1. 3C-silicon carbide, beryllium dopant on a silicon site (BeSi), 3C polytype, charge -1, spin 1/2, about C3v symmetry, nucleus: Si with 4 C at 1.86 to 1.90 Å, 4.87 Å from the atom with the most spin, mean of 3 alike: DD-PBE0 on HSE06 geometries (remark: the isotropic part lacks core polarization) isotropic ²⁹Si hyperfine coupling a -4.99 MHz, axial ²⁹Si hyperfine coupling b (A∥ = a + 2b) -1.74 MHz
2. diamond cubic silicon, gold–antimony complex (AuSi–SbSi), charge -1, spin 1/2, about Cs symmetry, nucleus: Si with 3 Si at 2.32 to 2.37 Å and 1 Au at 2.37 Å, 2.37 Å from the atom with the most spin, mean of 2 alike: DD-PBE0 on HSE06 geometries (remark: the isotropic part lacks core polarization) isotropic ²⁹Si hyperfine coupling a -91.5 MHz, axial ²⁹Si hyperfine coupling b (A∥ = a + 2b) -20.1 MHz
3. β-silicon nitride (No. 176), carbon–germanium complex (CSi–GeSi), charge +1, spin 1/2, about C1 symmetry, nucleus: Si with 4 N at 1.73 Å, 1.73 Å from the atom with the most spin: r²SCAN on HSE06 geometries (remark: the isotropic part lacks core polarization) isotropic ²⁹Si hyperfine coupling a 32.0 MHz, axial ²⁹Si hyperfine coupling b (A∥ = a + 2b) 0.46 MHz
4. zircon-type hafnium silicate, antimony dopant on a hafnium site (SbHf), charge -2, spin 1/2, about D2d symmetry, nucleus: Si with 4 O at 1.61 to 1.63 Å, 3.66 Å from the atom with the most spin, mean of 4 alike: HSE06 (remark: this charge is never the stable one; the isotropic part lacks core polarization) isotropic ²⁹Si hyperfine coupling a 1.43 MHz, axial ²⁹Si hyperfine coupling b (A∥ = a + 2b) -0.20 MHz
5. quartz (silica) (No. 154), gallium–lithium complex (Ga_Si–Liᵢ), charge +1, spin 1/2, about C1 symmetry, nucleus: Si with 4 O at 1.60 to 1.64 Å, 3.8 Å from the atom with the most spin: PBEsol on HSE06 geometries (remark: HSE06, which gave the structure, may spread the hole too far; the isotropic part lacks core polarization) isotropic ²⁹Si hyperfine coupling a 5.20 MHz, axial ²⁹Si hyperfine coupling b (A∥ = a + 2b) -0.36 MHz
6. zinc-blende GeSi, silver dopant on a silicon site (AgSi), an ordered alloy, charge -2, spin 1/2, about C1 symmetry, nucleus: Si with 4 Ge at 2.39 to 2.41 Å, 2.39 Å from the atom with the most spin: HSE06 (remark: the isotropic part lacks core polarization) isotropic ²⁹Si hyperfine coupling a -11.4 MHz, axial ²⁹Si hyperfine coupling b (A∥ = a + 2b) -3.14 MHz
7. Si2N2O (Cmc21), Mn on Si's site, charge -1, spin 2, about C1 symmetry, nucleus: Si with 1 O at 1.63 Å and 3 N at 1.68 to 1.73 Å, 2.96 Å from the atom with the most spin: HSE06 (remark: the isotropic part lacks core polarization) isotropic ²⁹Si hyperfine coupling a -4.86 MHz, axial ²⁹Si hyperfine coupling b (A∥ = a + 2b) -0.65 MHz
8. zircon (ZrSiO₄), phosphorus–vacancy complex (PSi–VZr), charge 0, spin 1/2, about C1 symmetry, nucleus: Si with 4 O at 1.60 to 1.70 Å, 1.7 Å from the atom with the most spin: PBEsol on HSE06 geometries (remark: this charge is never the stable one; the isotropic part lacks core polarization) isotropic ²⁹Si hyperfine coupling a 29.0 MHz, axial ²⁹Si hyperfine coupling b (A∥ = a + 2b) -0.70 MHz